Computed values

BaSrF2 (R-3m); r2SCAN; ⟨q_Bader⟩(Ba) 1.45 e; ⟨q_Bader⟩(F) -0.90 e